Within OFR2, a neutral interstitial nitrogen atom in TaW$_{2}$ intermetallic [I4/mmm, tetragonal] (27-atom supercell) is found to have a density of states within about 0.4 eV of the Fermi energy of 0.369 states/eV per atom.

Within optPBE-vdW, RhNi3Si2 [Pmc21] is found to have a density of states within about 0.4 eV of the Fermi energy of 0.321 states/eV per atom.

A substitutional aluminum impurity at the gallium site in Hf$_{2}$FeIr$_{2}$CoGa$_{2}$ [P$\bar{4}$m2, tetragonal] (25% Al doping) was studied in WC, where its density of states within about 0.4 eV of the Fermi energy equals 0.410 states/eV per atom, its degree of spin polarisation around E$_{F}$ equals 0.22 %, its total spin magnetic moment of the cell equals 1.532 Bohr magnetons and its largest atomic spin magnetic moment equals 0.913 Bohr magnetons.

A substitutional lithium impurity at the tantalum site in tantalum sulfide (TaS$_{2}$) [R$\bar{3}$m, rhombohedral] (1 out of 8) was studied in r²SCAN+rVV10 (remark: doubtful), where its density of states within about 0.4 eV of the Fermi energy equals 0.325 states/eV per atom.

Within r²SCAN+SOC, Ta2MoMn [P4/mmm] is found to have a density of states within about 0.4 eV of the Fermi energy of 0.591 states/eV per atom.

A substitutional palladium impurity at the iron site in L10 NiFe (25% Pd doping) was studied in PBEsol, where its density of states within about 0.4 eV of the Fermi energy equals 0.859 states/eV per atom, its degree of spin polarisation around E$_{F}$ equals -58.07 %, its total spin magnetic moment of the cell equals 11.18 Bohr magnetons and its largest atomic spin magnetic moment equals 2.791 Bohr magnetons.

Within HSE06, B substituting for N (next to 6 Ta) in Ta2NbCN2 [P3m1] (1 in 8) is found to have a density of states within about 0.4 eV of the Fermi energy of 0.406 states/eV per atom.

Within r2SCAN, S substituting for N in Ca3ZnN [Pm-3m] (1 in 8) is found to have a density of states within about 0.4 eV of the Fermi energy of 0.595 states/eV per atom.

Au$_{5}$GaSn$_{4}$ intermetallic [P1, triclinic] was studied in optB88-vdW, where its density of states within about 0.4 eV of the Fermi energy equals 0.402 states/eV per atom.

barium strontium silicide (BaSrSi$_{3}$) [Amm2, orthorhombic] was studied in r2SCAN, where its density of states within about 0.4 eV of the Fermi energy equals 0.449 states/eV per atom.

Within LDA, VCoPt$_{2}$ intermetallic [P4/mmm, tetragonal] (remark: doubtful) is found to have a density of states within about 0.4 eV of the Fermi energy of 1.109 states/eV per atom, a degree of spin polarisation around E$_{F}$ of 45.04 % and a largest atomic spin magnetic moment of 0.942 Bohr magnetons.

Within PBEsol, a substitutional aluminum impurity at the magnesium site (11-fold site) in Mg$_{4}$Ag$_{2}$Cu intermetallic [R$\bar{3}$m, rhombohedral] (1 out of 16) is found to have a density of states within about 0.4 eV of the Fermi energy of 0.323 states/eV per atom.